Calculated properties

According to r²SCAN+rVV10, BeBr4KNa (#11) has an electron density of states mass of 0.35 m_e, an effective density of conduction states at 300 K of 5.1e+18 per cm³, a distance to the next conduction band of 1.16 eV, a hole mass of 2.1 m_e, a hole density of states mass of 2.7 m_e and an effective density of valence states at 300 K of 1.1e+20 per cm³.
At the r²SCAN shifted to the HSE06 gap level, F8Rb3Tc (#186) shows an onset of direct absorption at 1 per μm of 4.01 eV, a calculated onset above band gap of 0.09 eV, an onset of direct absorption at 10 per μm of 6.41 eV, a direct absorption at 589 nm of 0.00 per μm and an efficiency of an ideal solar cell 0.5 μm thick by direct absorption of 0.0 %.
At the r2SCAN level, Au10BaLa (#47) shows a mean Bader charge (Ba) of 1.40 e, a mean Bader charge (La) of 1.79 e and a mean Bader charge (Au) of -0.32 e.
At the r2SCAN level, O3SeSr (#62) shows a mean electron effective mass of 2.80 m_e.
At the r2SCAN level, LaPt3Zn2 (#191) shows a bulk modulus of 155 GPa.
At the r2SCAN level, Mg8Pd2Au (Immm) shows an interband ε2 (0.5 eV) of 113, an interband ε2 (0.75 eV) of 80, an interband ε2 (1 eV) of 38, an interband ε2 (1.25 eV) of 22, an interband ε2 (1.5 eV) of 13 and an interband ε2 (2 eV) of 8.7.
According to r2SCAN, Ag4Au3Ba2In (#115) has a permittivity at 633 nm (ε1) of -10 and a permittivity at 633 nm (ε2) of 9.3.
According to r²SCAN+rVV10, CuHgTeCl (Pbam) has a volume of 26.4 Å³/atom.